Crystal, Space group, Theory, Result
Al3Ag7La2, No. 10, r2SCAN meta-GGA, unscreened plasma energy of free electrons 4.23 eV; least unscreened plasma energy over polarisations 3.75 eV; lowest plasmon 10.82 eV; plasmonic quality −ε1/ε2 at 633 nm 0.44; sunlight absorbed by an opaque piece 37 %; daylight through a 10 nm film 35 %
Ni5Si2, No. 15, r2SCAN meta-GGA, unscreened plasma energy of free electrons 3.78 eV; least unscreened plasma energy over polarisations 3.27 eV; lowest plasmon 19.47 eV; plasmonic quality −ε1/ε2 at 633 nm 0.30; sunlight absorbed by an opaque piece 40 %; daylight through a 10 nm film 32 %
Mg3Pt3Ga2, P63/mcm, r2SCAN meta-GGA, unscreened plasma energy of free electrons 4.63 eV; least unscreened plasma energy over polarisations 4.51 eV; lowest plasmon 13.51 eV; plasmonic quality −ε1/ε2 at 633 nm 1.4; sunlight absorbed by an opaque piece 26 %; daylight through a 10 nm film 31 %
Sc4RhGa2Al, R-3m, r2SCAN meta-GGA, unscreened plasma energy of free electrons 3.48 eV; lowest plasmon 13.77 eV; sunlight absorbed by an opaque piece 46 %; daylight through a 10 nm film 27 %; width of hyperbolic range 0.00 eV; mean interband ε2 from 800 to 2500 nm 31
Ga2PdRhSr, No. 119, r2SCAN meta-GGA, unscreened plasma energy of free electrons 4.49 eV; least unscreened plasma energy over polarisations 3.96 eV; lowest plasmon 12.28 eV; plasmonic quality −ε1/ε2 at 633 nm 0.44; sunlight absorbed by an opaque piece 39 %; daylight through a 10 nm film 31 %
Tc2P3, No. 12, r2SCAN meta-GGA, unscreened plasma energy of free electrons 2.60 eV; least unscreened plasma energy over polarisations 1.77 eV; sunlight absorbed by an opaque piece 56 %; daylight through a 10 nm film 28 %; mean interband ε2 from 800 to 2500 nm 15
CaLa2Mg3, P4/mmm, r2SCAN meta-GGA, unscreened plasma energy of free electrons 2.72 eV; lowest plasmon 10.22 eV; plasmonic quality −ε1/ε2 at 633 nm 0.41; sunlight absorbed by an opaque piece 38 %; daylight through a 10 nm film 30 %; width of hyperbolic range 0.00 eV
Co3Si, No. 59, r2SCAN meta-GGA, unscreened plasma energy of free electrons 5.16 eV; least unscreened plasma energy over polarisations 4.62 eV; lowest plasmon 20.08 eV; plasmonic quality −ε1/ε2 at 633 nm 0.36; sunlight absorbed by an opaque piece 34 %; daylight through a 10 nm film 21 %
Y3Zr7Ir4, C2/m, r2SCAN meta-GGA, unscreened plasma energy of free electrons 2.12 eV; least unscreened plasma energy over polarisations 1.76 eV; lowest plasmon 14.43 eV; sunlight absorbed by an opaque piece 45 %; daylight through a 10 nm film 28 %; width of hyperbolic range 0.00 eV
Ga2AgSr2, No. 38, r2SCAN meta-GGA, unscreened plasma energy of free electrons 4.42 eV; least unscreened plasma energy over polarisations 2.87 eV; lowest plasmon 10.79 eV; plasmonic quality −ε1/ε2 at 633 nm 0.68; sunlight absorbed by an opaque piece 38 %; daylight through a 10 nm film 45 %
VZrS4, No. 12, r2SCAN+rVV10, unscreened plasma energy of free electrons 1.63 eV; least unscreened plasma energy over polarisations 0.47 eV; lowest plasmon 8.14 eV; sunlight absorbed by an opaque piece 66 %; daylight through a 10 nm film 40 %; width of hyperbolic range 0.04 eV
Zn2Pt3Ba3, No. 63, r2SCAN meta-GGA, unscreened plasma energy of free electrons 2.38 eV; least unscreened plasma energy over polarisations 2.12 eV; lowest plasmon 9.94 eV; sunlight absorbed by an opaque piece 51 %; daylight through a 10 nm film 36 %; width of hyperbolic range 0.00 eV
Sr4Pd5P5, Cmcm, r2SCAN meta-GGA, unscreened plasma energy of free electrons 3.17 eV; least unscreened plasma energy over polarisations 2.24 eV; lowest plasmon 14.28 eV; sunlight absorbed by an opaque piece 55 %; daylight through a 10 nm film 49 %; width of hyperbolic range 0.00 eV
ZnMo3Ti4, No. 47, r2SCAN meta-GGA, unscreened plasma energy of free electrons 4.84 eV; least unscreened plasma energy over polarisations 3.33 eV; lowest plasmon 12.31 eV; plasmonic quality −ε1/ε2 at 633 nm 0.03; sunlight absorbed by an opaque piece 35 %; daylight through a 10 nm film 17 %
La2IrPt3Al4, P-4m2, r2SCAN meta-GGA, unscreened plasma energy of free electrons 3.99 eV; least unscreened plasma energy over polarisations 2.94 eV; lowest plasmon 14.42 eV; plasmonic quality −ε1/ε2 at 633 nm 0.25; sunlight absorbed by an opaque piece 41 %; daylight through a 10 nm film 30 %
Sc2AgGa2, C2/m, r2SCAN meta-GGA, unscreened plasma energy of free electrons 2.89 eV; least unscreened plasma energy over polarisations 2.19 eV; lowest plasmon 13.27 eV; plasmonic quality −ε1/ε2 at 633 nm 0.11; sunlight absorbed by an opaque piece 44 %; daylight through a 10 nm film 35 %
Sr3BiTe4, I4/mmm, r2SCAN+rVV10, unscreened plasma energy of free electrons 3.96 eV; least unscreened plasma energy over polarisations 0.17 eV; lowest plasmon 1.93 eV; width of clear window above plasmon 0.50 eV; sunlight absorbed by an opaque piece 53 %; daylight through a 10 nm film 89 %
Pd2SbTe, No. 187, r2SCAN meta-GGA, unscreened plasma energy of free electrons 5.53 eV; least unscreened plasma energy over polarisations 5.33 eV; lowest plasmon 16.77 eV; plasmonic quality −ε1/ε2 at 633 nm 0.87; sunlight absorbed by an opaque piece 29 %; daylight through a 10 nm film 31 %
ordered Y2Mg0.5Zn2.5, No. 123, r2SCAN meta-GGA, unscreened plasma energy of free electrons 3.54 eV; least unscreened plasma energy over polarisations 3.04 eV; lowest plasmon 12.87 eV; plasmonic quality −ε1/ε2 at 633 nm 0.26; sunlight absorbed by an opaque piece 40 %; daylight through a 10 nm film 27 %
SrYPd2In4, Amm2, r2SCAN meta-GGA, unscreened plasma energy of free electrons 3.94 eV; least unscreened plasma energy over polarisations 3.74 eV; lowest plasmon 11.81 eV; plasmonic quality −ε1/ε2 at 633 nm 0.08; sunlight absorbed by an opaque piece 41 %; daylight through a 10 nm film 25 %
RuYLa, No. 189, r2SCAN meta-GGA, unscreened plasma energy of free electrons 2.50 eV; lowest plasmon 9.98 eV; plasmonic quality −ε1/ε2 at 633 nm 0.09; sunlight absorbed by an opaque piece 40 %; daylight through a 10 nm film 18 %; width of hyperbolic range 0.00 eV
SnY6Sb5, No. 12, r2SCAN+rVV10, unscreened plasma energy of free electrons 2.77 eV; lowest plasmon 14.84 eV; sunlight absorbed by an opaque piece 60 %; daylight through a 10 nm film 44 %; width of hyperbolic range 0.00 eV; mean interband ε2 from 800 to 2500 nm 16
Pt6Pd6Sr, No. 71, r2SCAN meta-GGA, unscreened plasma energy of free electrons 3.76 eV; least unscreened plasma energy over polarisations 3.32 eV; plasmonic quality −ε1/ε2 at 633 nm 0.67; sunlight absorbed by an opaque piece 29 %; daylight through a 10 nm film 24 %; width of hyperbolic range 0.00 eV
Ca2AuSn3, Fmmm, r2SCAN meta-GGA, unscreened plasma energy of free electrons 2.57 eV; least unscreened plasma energy over polarisations 1.87 eV; lowest plasmon 11.99 eV; sunlight absorbed by an opaque piece 50 %; daylight through a 10 nm film 20 %; width of hyperbolic range 0.00 eV
PdRh2W, No. 59, r2SCAN meta-GGA, unscreened plasma energy of free electrons 3.76 eV; least unscreened plasma energy over polarisations 3.11 eV; lowest plasmon 9.89 eV; sunlight absorbed by an opaque piece 37 %; daylight through a 10 nm film 9 %; width of hyperbolic range 0.00 eV
Ga5Au3Y2, No. 115, r2SCAN meta-GGA, unscreened plasma energy of free electrons 5.25 eV; least unscreened plasma energy over polarisations 4.49 eV; lowest plasmon 13.67 eV; sunlight absorbed by an opaque piece 40 %; daylight through a 10 nm film 22 %; width of hyperbolic range 0.00 eV
KRhP, P4/nmm, r2SCAN+rVV10, unscreened plasma energy of free electrons 3.04 eV; least unscreened plasma energy over polarisations 0.81 eV; lowest plasmon 5.91 eV; sunlight absorbed by an opaque piece 61 %; daylight through a 10 nm film 56 %; width of hyperbolic range 0.35 eV
NiUC2, No. 129, r2SCAN meta-GGA, unscreened plasma energy of free electrons 1.87 eV; least unscreened plasma energy over polarisations 1.34 eV; lowest plasmon 17.76 eV; sunlight absorbed by an opaque piece 47 %; daylight through a 10 nm film 25 %; width of hyperbolic range 0.00 eV
VTi3C4, No. 139, r2SCAN meta-GGA, unscreened plasma energy of free electrons 4.42 eV; lowest plasmon 12.34 eV; sunlight absorbed by an opaque piece 50 %; daylight through a 10 nm film 20 %; width of hyperbolic range 0.00 eV; mean interband ε2 from 800 to 2500 nm 14
ordered SrCu2Ge0.5Si1.5, No. 115, r2SCAN meta-GGA, unscreened plasma energy of free electrons 5.77 eV; least unscreened plasma energy over polarisations 4.69 eV; lowest plasmon 14.12 eV; plasmonic quality −ε1/ε2 at 633 nm 0.97; sunlight absorbed by an opaque piece 36 %; daylight through a 10 nm film 48 %
CoTi2, No. 63, r2SCAN meta-GGA, unscreened plasma energy of free electrons 2.47 eV; least unscreened plasma energy over polarisations 2.30 eV; lowest plasmon 10.95 eV; sunlight absorbed by an opaque piece 41 %; daylight through a 10 nm film 19 %; width of hyperbolic range 0.00 eV
CoS, No. 129, r2SCAN+rVV10, unscreened plasma energy of free electrons 4.24 eV; least unscreened plasma energy over polarisations 0.81 eV; lowest plasmon 4.44 eV; width of clear window above plasmon 0.00 eV; sunlight absorbed by an opaque piece 53 %; daylight through a 10 nm film 27 %